Simulation summary

[DFT (PBEsol)] In2PSb (space group No. 26): lowest optical phonon at the zone centre (negative if imaginary) = 33.29 cm⁻¹
[DFT (PBEsol)] LaPtSn (space group P-6m2), -1.2% biaxial strain in the (11-20) plane: lowest optical phonon at the zone centre (negative if imaginary) = 80.92 cm⁻¹
[r2SCAN+rVV10] Re3Se4Te2 (space group No. 164): lowest optical phonon at the zone centre (negative if imaginary) = 17.93 cm⁻¹
[HISS] TiGeO4 (space group No. 119): lowest optical phonon at the zone centre (negative if imaginary) = 205.8 cm⁻¹
[DFT (PBEsol)] Hf3TiO8 (space group I-42m): lowest optical phonon at the zone centre (negative if imaginary) = 67.70 cm⁻¹
[rVV10] SO3 (space group P21/c): lowest optical phonon at the zone centre (negative if imaginary) = 47.25 cm⁻¹
[r2SCAN meta-GGA] Cu5Sb (space group No. 12): lowest optical phonon at the zone centre (negative if imaginary) = 77.30 cm⁻¹
[r2SCAN meta-GGA] Nb5Ga (space group No. 10), +0.75% uniaxial strain along [100]: lowest optical phonon at the zone centre (negative if imaginary) = 97.86 cm⁻¹
[HSE06 hybrid DFT] CoPdAu2In (space group No. 156) (remark: not the ground state): lowest optical phonon at the zone centre (negative if imaginary) = 80.97 cm⁻¹
[r2SCAN meta-GGA] K2PbGeBr6 (space group No. 146), at 1.5 GPa: lowest optical phonon at the zone centre (negative if imaginary) = 31.51 cm⁻¹
[HSE06 hybrid DFT] Hf2S (space group No. 194), +2.4% biaxial strain in the (10-10) plane, other dimensions held: lowest optical phonon at the zone centre (negative if imaginary) = 72.46 cm⁻¹
[HSE12] Ti2CO (space group R3m): lowest optical phonon at the zone centre (negative if imaginary) = 234.7 cm⁻¹
[r2SCAN meta-GGA] Be4SeTe3 (space group No. 115), at 6 GPa: lowest optical phonon at the zone centre (negative if imaginary) = 81.26 cm⁻¹, mean lattice thermal conductivity at 300 K = 59.04 W/(m K), lattice thermal conductivity across the c axis at 300 K = 64.35 W/(m K), lattice thermal conductivity along the c axis at 300 K = 48.42 W/(m K), mean lattice thermal conductivity at 300 K with a single isotope of each element = 91.41 W/(m K)
[Stillinger-Weber (force field)] Hg5S3Te2 (space group No. 44): lowest optical phonon at the zone centre (negative if imaginary) = 35.66 cm⁻¹
[HSE06 hybrid DFT] rocksalt YN (space group No. 225), +1.5% uniaxial strain along [001]: lowest optical phonon at the zone centre (negative if imaginary) = 141.0 cm⁻¹
[MACE-MPA-0 (machine-learned potential)] HfCuSn (space group No. 186), -2% uniaxial strain along [1-100]: lowest optical phonon at the zone centre (negative if imaginary) = 99.31 cm⁻¹